crystal	case	functional	remark	result
amorphous In-Ga-Zn oxide (In:Ga:Zn = 3:2:1)	O atom (bonded to 2 In and 1 Ga; to 2 In and 2 Ga without the defect; 3.14 Å from the defect) at an O vacancy (charge +2; the missing O was bonded to 1 In, 2 Ga and 1 Zn; nearest metals Zn at 2.4 Å, Ga at 2.5 Å, In at 2.8 Å, Ga at 2.9 Å and Ga at 3.5 Å)	HSE06 on r2SCAN geometries	such values missed their lab check; a learned potential made the glass	NQCC C_Q for ¹⁷O 3.79 MHz
amorphous indium-gallium oxide (1:5 In:Ga)	O atom (bonded to 1 In and 2 Ga; 2.78 Å from the defect) at an O vacancy (charge 0; the missing O was bonded to 1 In and 2 Ga; nearest metals Ga at 1.4 Å, In at 1.7 Å, Ga at 2.6 Å, Ga at 3.5 Å and Ga at 3.5 Å)	DFT (r2SCAN)	such values missed their lab check; a learned potential made the glass; includes a lasting rearrangement of the glass	NQCC C_Q for ¹⁷O 5.68 MHz; ηQ 0.35